compound, symmetry, case, theory, result
ordered PtAl₀.₂₅Ga₀.₇₅Ge, "P4̄3m, #215", -, AM05, average DOS within approximately ±0.4 eV of the Fermi level 0.309 states/eV per atom; mixing energy relative to PtAlGe and PtGaGe in the F4̄3m structure 0.280 meV atom⁻¹
barium bromide (Ba₂Br₅), "Ibam, #72", (001)-plane biaxial strain: -2.25%, DFT-PBEsol, average DOS within approximately ±0.4 eV of the Fermi level 0.228 states/eV per atom; strain energy per atom 6.184 meV atom⁻¹; average in-plane stress (tensile positive) -1.473 GPa